Simulation summary

Al2CaS4 in #97 by MACE-MPA-0 (machine-learned potential) → bulk modulus B_0 39 GPa
wolframite-type NiMoO4 in P2/c, at 5 GPa by DFT (PBEsol) → net spin moment 0.33 μ_B/atom